Calculated properties

At the r2SCAN level, diffusion of the pair of substitutional Cu and a vacancy on Ni sites along the (011) twin boundary in MnP-type NiSi (remark: not checked against measurements) shows a segregation energy from the same defect in bulk NiSi (negative if bound) of -0.50 eV.